compound, system, functional, remark, "E_B(O 1s) (adsorbate-free surface E_vac = 0, calibrated to one experimental line) [eV]", O 1s core-level shift with respect to the substrate line [eV]
clean (001) face of HfO2 in the monoclinic phase, "surface O atom (bonded to 2 Hf, and to Si of the adsorbate; 0.1 Å above the adsorbate-free surface's top heavy atom) beside reacted SiHMe3 (split into C3H9Si (on Hf and O) and H (on Hf)), coverage 0.95 per nm²", HSE06 ΔSCF on r2SCAN+rVV10 geometries, "its lab check passed, but had no case like this; the surface is metastable, as it has a lower form; other products may be lower", 536.96, 0.91